Calculated properties

r²SCAN gives gold interstitial in amorphous hydrogenated silicon, 10 at.% hydrogen (defect charge -1, energetically preferred site of each cell, arithmetic mean over cells) (remark: this method missed its lab check; a learned potential made the glass) a distance between Au and the closest atom of 2.40 Å.

RPBE gives Au on Ni's site at the 1/2⟨110⟩ edge dislocation in Ni (space group Fm-3m) (Burgers vector 1/2⟨110⟩, line along ⟨112⟩, glide plane (111), one defect per 8.7 Å of line) an Au nearest-neighbour distance in bulk of 2.59 Å, a Löwdin partial charge of Au in bulk material of 0.28 e and a Hirshfeld magnetic moment of Au in the bulk of 0.02 Bohr magnetons.

PBEsol gives Au on Cu's site at the 1/2⟨110⟩ 60° dislocation in Cu (space group Fm-3m) (Burgers vector 1/2⟨110⟩, line along ⟨110⟩, glide plane (111), one defect per 7.6 Å of line) a distance between Au and its closest neighboring atom at the core of 2.53 Å, a Löwdin atomic charge of Au at the dislocation core of 0.13 e, a lowest-energy site to core center distance of 3.5 Å and an excess Voronoi volume of the lowest-energy site, evaluated in the undecorated dislocation core of 5.9 %.

r²SCAN predicts that Au on Si's site at the 90° Shockley partial in Si (space group Fd-3m) (Burgers vector 1/6⟨112⟩, line along ⟨110⟩, glide plane (111), core structure: glide set, with the double-period reconstruction, one defect per 15.4 Å of line) has a shortest interatomic distance to Au at the core in charge state -1 of 2.37 Å, a Löwdin charge on Au at the dislocation core in charge state -1 of 0.72 e, a distance of the lowest-energy site from the dislocation core centre, charge state -1 of 0.9 Å and a percentage excess in Voronoi volume, in the pristine core, at its preferred site in charge state -1 of 2.3 %.

PBEsol predicts that substitutional Au (Mo site) at the 1/2⟨111⟩ dislocation of screw character in cubic Mo (space group No. 229) (1/2⟨111⟩ dislocation, line along ⟨111⟩, one defect every 8.1 Å along the dislocation) has a distance between Au and its closest neighboring atom at the core of 2.69 Å, a Löwdin atomic charge of Au at the dislocation core of 0.58 e, a lowest-energy site to core center distance of 1.6 Å and an excess Voronoi volume of the lowest-energy site, evaluated in the undecorated dislocation core of 3.3 %.